DFT results

* TiN(001)/a-HfO2/TiN(001) stack with 5.2 extra O atoms per nm², added Al atom (bonded to 2 O at 1.77 to 1.81 Å and 2 N at 1.86 to 1.90 Å; 0.9 Å outside the electrode's outer plane) at Al on Ti's site (0.9 Å outside the electrode's outer plane) in a stack: r²SCAN ΔSCF (remark: atoms' shifts narrowly missed their lab check; one small model of the interface; the stack has a lower, rebuilt form; includes a wider rearrangement of the stack; atoms move off their sites; the oxide's binding energies are probably too high) Al 2p core-level binding energy referenced to EF and calibrated against one experimental peak 73.48 eV
* W(110)/a-Al2O3/W(110), Al atom (bonded to 2 O at 1.80 to 1.85 Å, 3 W at 2.61 to 3.24 Å and 1 Al at 2.81 Å; 2.1 Å into the amorphous Al2O3 from the electrode's outer plane) in a stack: r²SCAN ΔSCF (remark: atoms' shifts narrowly missed their lab check; one small model of the interface; the stack has a lower, rebuilt form; the oxide's binding energies are probably too high) Al 2p core-level binding energy referenced to EF and calibrated against one experimental peak 73.19 eV
* TaN(001)/a-Al2O3/TaN(001) stack with 4.8 extra O atoms per nm², Al atom (bonded to 5 O at 1.74 to 2.14 Å; 5.4 Å into the amorphous Al2O3 from the electrode's outer plane) in a stack: r²SCAN ΔSCF (remark: atoms' shifts narrowly missed their lab check; one small model of the interface; the stack has a lower, rebuilt form; the oxide's binding energies are probably too high) Al 2p core-level binding energy referenced to EF and calibrated against one experimental peak 76.04 eV
* (001)-oriented monoclinic HfO2 between (001)-oriented Ti3AlC electrodes, Al atom (bonded to 1 O at 1.87 Å and 8 Ti at 2.76 to 3.04 Å; in the electrode's outer plane) in a stack: PBEsol ΔSCF on r²SCAN geometries (remark: atoms' shifts narrowly missed their lab check; one small model of the interface; the stack's own moments are left out) Al 2p core-level binding energy referenced to EF and calibrated against one experimental peak 72.83 eV
* a-Al2O3 on a-Si3N4, mean line of the regular Al atoms inside the amorphous Al2O3 in a stack: r²SCAN ΔSCF on HSE06 geometries (remark: one small model of the interface) Al 2p core-level binding energy referenced to the a-Si3N4 VBM (calibrated against one experimental line) 74.96 eV
* Al2O3-on-silicon system with (001) substrate orientation, mean line of the regular Al atoms inside the amorphous Al2O3 in a stack: r²SCAN ΔSCF on HSE06 geometries (remark: one small model of the interface) Al 2p core-level binding energy referenced to the Si VBM, calibrated against one measured line 75.07 eV
* metal-insulator-metal stack (amorphous Al2O3, TiN(001) electrodes), Al atom (bonded to 6 O at 1.87 to 2.19 Å; 3.9 Å into the amorphous Al2O3 from the electrode's outer plane) in a stack: LAK ΔSCF on r²SCAN geometries (remark: atoms' shifts narrowly missed their lab check; one small model of the interface; the stack has a lower, rebuilt form; the oxide's binding energies are probably too high) Al 2p core-level binding energy referenced to EF and calibrated against one experimental peak 76.34 eV
* Al2O3 on Al0.25Ga0.75N(0001), mean line of the regular Al atoms inside the amorphous Al2O3 in a stack: HSE06 ΔSCF (remark: one small model of the interface; the glass has partly ordered; includes this model's interface dipole) aluminum 2p core-electron binding energy (ref. Al0.25Ga0.75N VBM, single-line experimental calibration) 72.72 eV
* epitaxial AlAs constrained to the in-plane lattice of its GaAs(001) substrate, mean line of the regular Al atoms inside the AlAs in a stack: PBEsol ΔSCF on HSE06 geometries (remark: one small model of the interface) aluminum 2p core-electron binding energy (ref. GaAs VBM, single-line experimental calibration) 73.80 eV
* amorphous Al2O3 between Mo(110) electrodes with 6.2 more O per nm², Al atom (bonded to 6 O at 1.88 to 2.02 Å; 3.0 Å into the amorphous Al2O3 from the electrode's outer plane) in a stack: r²SCAN ΔSCF (remark: atoms' shifts narrowly missed their lab check; one small model of the interface; the stack has a lower, rebuilt form; the oxide's binding energies are probably too high) Al 2p core-level binding energy referenced to EF and calibrated against one experimental peak 75.29 eV
* Si(001)-supported HfO2/SiO2 containing Al dopants, Al atom (bonded to 4 O at 1.70 to 1.85 Å; 0.6 Å into the amorphous HfO2 from the SiO2/HfO2 interface nearest the channel's upper face) in a stack: HSE06 ΔSCF (remark: atoms' shifts narrowly missed their lab check; one small model of the interface) Al 2p core-level binding energy referenced to the Si VBM, calibrated against one measured line 75.29 eV
* metal-insulator-metal stack of amorphous HfO2 and amorphous SiO2 with TiN(001) electrodes (oxygen excess of 1.7 nm⁻²), added Al atom (bonded to 5 O at 1.83 to 2.06 Å; 2.4 Å into the amorphous HfO2 from the electrode's outer plane) at Al on Hf's site (2.4 Å into the amorphous HfO2 from the electrode's outer plane) in a stack: PBEsol ΔSCF on r²SCAN geometries (remark: atoms' shifts narrowly missed their lab check; one small model of the interface; includes a wider rearrangement of the stack; the oxide's binding energies are probably too high) Al 2p core-level binding energy referenced to EF and calibrated against one experimental peak 75.11 eV
* overlayer of Al2O3 on (001)-oriented In0.5Ga0.5As terminated by cations, mean line of the regular Al atoms inside the amorphous Al2O3 in a stack: PBEsol ΔSCF on HSE06 geometries (remark: one small model of the interface; the alloy is an ordered stand-in) aluminum 2p core-electron binding energy (ref. In0.5Ga0.5As VBM, single-line experimental calibration) 74.39 eV
* epitaxial Al0.25Ga0.75As constrained to the in-plane lattice of its GaAs(001) substrate, mean line of the regular Al atoms inside the Al0.25Ga0.75As in a stack: r²SCAN ΔSCF on HSE06 geometries (remark: one small model of the interface; the alloy is an ordered stand-in) aluminum 2p core-electron binding energy (ref. GaAs VBM, single-line experimental calibration) 73.29 eV
* monoclinic ZrO2(010) between TiN(001) electrodes with 5.5 more O per nm², added Al atom (bonded to 5 O at 1.75 to 2.08 Å; 3.4 Å into the monoclinic ZrO2(010) from the electrode's outer plane) at Al on Zr's site (3.4 Å into the monoclinic ZrO2(010) from the electrode's outer plane) in a stack: PBEsol ΔSCF on r²SCAN geometries (remark: atoms' shifts narrowly missed their lab check; one small model of the interface; includes a wider rearrangement of the stack; atoms move off their sites; the oxide's binding energies are probably too high) Al 2p core-level binding energy referenced to EF and calibrated against one experimental peak 74.31 eV
* a-Al2O3 on a-In3GaZn2O8, mean line of the regular Al atoms inside the amorphous Al2O3 in a stack: r²SCAN ΔSCF on HSE06 geometries (remark: one small model of the interface) Al 2p core-level binding energy referenced to the a-In3GaZn2O8 VBM (calibrated against one experimental line) 73.00 eV